DFT results

* amorphous InGaZnO<sub>4</sub> cooled from the melt at 3 K/ps, O atom (bonded to 2 In, 1 Ga and 1 Zn at 1.95 to 2.37 Å), defect-free, quenched sample 1: r2SCAN (remark: such values missed their lab check; a learned potential made the glass) ¹⁷O quadrupolar coupling constant C_Q 1.50 MHz, asymmetry parameter η of the electric field gradient tensor 0.74